* a-GaZnO (Ga:Zn = 2:1), O atom (bonded to 3 Ga at 1.90 to 1.92 Å), pristine, quenched model 7: HSE06 on r2SCAN geometries (remark: such values missed their lab check; a learned potential made the glass) quadrupole coupling C_Q of ¹⁷O 6.50 MHz
* a-InGaO (In:Ga = 2:1), O atom (bonded to 3 In and 1 Ga at 1.93 to 2.25 Å), pristine, quenched model 4: HSE06 on r2SCAN geometries (remark: such values missed their lab check; a learned potential made the glass) quadrupole coupling C_Q of ¹⁷O 2.33 MHz
* a-InGaO (In:Ga = 1:5), O atom (bonded to 3 Ga at 1.85 to 1.94 Å) (the lower in coupling of 2 such), pristine, quenched model 5: r2SCAN (remark: such values missed their lab check; a learned potential made the glass) quadrupole coupling C_Q of ¹⁷O 4.85 MHz, field-gradient asymmetry η 0.68
* a-GaZnO (Ga:Zn = 5:1), O atom (bonded to 2 Ga and 1 Zn at 1.82 to 1.97 Å) (the higher in coupling of 2 such), pristine, quenched model 4: HSE06 on r2SCAN geometries (remark: such values missed their lab check; a learned potential made the glass) quadrupole coupling C_Q of ¹⁷O 6.01 MHz